Ta diffusion along the Mo(110)/β-Si$_3$N$_4$(0001) coincidence interface, domain-matched at 15:2 surface unit cells, 19.5° twist, Si$_3$N$_4$ carrying strains of 3.6% and 1.5%; GGA-PBEsol (remark: the same calculation in r2SCAN missed its lab check; an idealized interface); migration barrier of the Ta_Mo–V_Mo complex in the [$\bar{1}$11] direction 3.06 eV; migration barrier of the Ta_Mo–V_Mo complex in the [1$\bar{1}$2] direction 3.06 eV; Ta interstitial(cy) migration barrier along [$\bar{1}$11] 4.80 eV; Ta interstitial(cy) migration barrier along [1$\bar{1}$2] 4.60 eV